Simulation summary

| Compound | Symmetry | System | Method | Remark | Result |
|---|---|---|---|---|---|
| PPt3Y | P4mm, #99 | (001) biaxial strain, ε_∥ = -3%, ε_⊥ = 0 | PET-MAD-S 1.6 (machine-learned potential) | - | energy relative to the unstrained cell 35.17 meV/atom; mean in-plane stress, positive in tension -11.67 GPa |
| Al4AuCa2Pt5 | Cmmm, #65 | -0.75% axial strain in the [001] direction | CHGNet 0.3.0 (machine-learned potential) | - | energy relative to the unstrained cell 0.371 meV/atom; uniaxial stress, positive in tension -0.854 GPa |
| GaO4P | I-4, #82 | +1% axial strain in the [110] direction | GGA-PBEsol | - | energy relative to the unstrained cell 0.087 meV/atom; uniaxial stress, positive in tension 0.342 GPa |
| GeSi7 | Pmm2, #25 | +1% axial strain in the [001] direction | r²SCAN | - | energy relative to the unstrained cell 0.819 meV/atom; uniaxial stress, positive in tension 1.325 GPa |
| BeCu2SnTe4 | I-4, #82 | uniaxially strained by -2.4% along [100], zero transverse strain | MACE-MPA-0 (machine-learned potential) | - | energy relative to the unstrained cell 3.393 meV/atom; uniaxial stress, positive in tension -1.670 GPa |
| huanzalaite (MgO4W) | - | (001) biaxial strain, ε = -2% | GGA-PBEsol | - | energy relative to the unstrained cell 7.345 meV/atom; mean in-plane stress, positive in tension -5.575 GPa |
| BaGa | R-3m | +1.5% uniaxial strain along [11-20] | GGA-PBEsol | - | energy relative to the unstrained cell 1.113 meV/atom; uniaxial stress, positive in tension 0.703 GPa |
| MgO3Zn2 | I-4m2, #119 | (001) biaxial strain, ε = +1% | LDA | - | energy relative to the unstrained cell 0.567 meV/atom; mean in-plane stress, positive in tension 0.806 GPa |
| AlSe3TeTlZn | P1, #1 | (001) biaxial strain, ε_∥ = -1.5%, ε_⊥ = 0 | PET-MAD-S 1.6 (machine-learned potential) | - | energy relative to the unstrained cell 3.460 meV/atom; mean in-plane stress, positive in tension -1.379 GPa |
| AlIn3P4 | I-42m, #121 | (100) biaxial strain, ε_∥ = -2.4%, ε_⊥ = 0 | PET-OMAD-S (machine-learned potential) | - | energy relative to the unstrained cell 13.87 meV/atom; mean in-plane stress, positive in tension -4.056 GPa |
| CsCuSe | Cmcm, #63 | +1.2% axial strain in the [100] direction | LDA | - | energy relative to the unstrained cell 0.331 meV/atom; uniaxial stress, positive in tension 0.265 GPa |
| InB3Sb2As2 | Amm2 | -4.5% biaxial strain in the (001) plane, other dimensions held | MACE-MPA-0 (machine-learned potential) | - | energy relative to the unstrained cell 47.84 meV/atom; mean in-plane stress, positive in tension -9.955 GPa |
| beta-Cu2HgI4 | - | uniaxially strained by +3% along [001], zero transverse strain | GGA-PBEsol | - | energy relative to the unstrained cell 2.061 meV/atom; uniaxial stress, positive in tension 0.678 GPa |
| PdTa | P4/nmm, #129 | (001) biaxial strain, ε = +3% | PET-OMat-S (machine-learned potential) | - | energy relative to the unstrained cell 25.77 meV/atom; mean in-plane stress, positive in tension 8.244 GPa |
| GaS | R-3m, #166 | -2% axial strain in the [11-20] direction | MACE-MPA-0+D3(BJ) (machine-learned potential) | - | energy relative to the unstrained cell 2.914 meV/atom; uniaxial stress, positive in tension -2.154 GPa |
| Hg4S5Zn | I-4m2, #119 | -0.5% axial strain in the [100] direction | GGA-PBEsol | - | energy relative to the unstrained cell 0.095 meV/atom; uniaxial stress, positive in tension -0.254 GPa |
| F3KLi2 | Immm, #71 | (010) biaxial strain, ε = -1.6% | GGA-PBEsol | - | energy relative to the unstrained cell 1.632 meV/atom; mean in-plane stress, positive in tension -1.480 GPa |
| Mg5S2Te3 | I-4m2 | +1.8% shear strain between [110] and [001] | PET-OMAD-S (machine-learned potential) | - | energy relative to the unstrained cell 0.478 meV/atom; shear stress 0.304 GPa |
| GeO4Ti | I-4m2, #119 | (001) biaxial strain, ε = -2.4% | PET-OMAD-S+D3(BJ) (machine-learned potential) | - | energy relative to the unstrained cell 12.26 meV/atom; mean in-plane stress, positive in tension -7.608 GPa |
| InLuMg2Y2 | P-3m1, #164 | (0001) biaxial strain, ε = +1.5% | PET-OMAD-S (machine-learned potential) | - | energy relative to the unstrained cell 4.360 meV/atom; mean in-plane stress, positive in tension 1.786 GPa |
| MgO | P4_2/mnm, #136 | -0.5% axial strain in the [110] direction | SCAN+rVV10 | - | energy relative to the unstrained cell 0.471 meV/atom; uniaxial stress, positive in tension -0.704 GPa |
| Ge2O7Y2 | C2/m, #12 | (001) biaxial strain, ε = +1% | GGA-PBEsol | - | energy relative to the unstrained cell 1.359 meV/atom; mean in-plane stress, positive in tension 1.705 GPa |
| InGa3As2Sb2 | R3m | +3% biaxial strain in the (11-20) plane, other dimensions held | r²SCAN | - | energy relative to the unstrained cell 19.66 meV/atom; mean in-plane stress, positive in tension 3.609 GPa |
| BaCuGaPd | R3m, #160 | (0001) biaxial strain, ε = -1.5% | r²SCAN+SOC | doubtful | energy relative to the unstrained cell 5.325 meV/atom |